Simulation summary

DFT (PBEsol) run on rhombohedral ordered Mg₀.₅Zn₀.₅SnO₃ [R3] finished: formation energy = -1.87 eV/atom